Calculated properties

- ordered AgCd0.5Zn1.5GaS4 (P1, triclinic), +3% uniaxial strain along [010]: HSEsol computed lowest direct bandgap 2.490 eV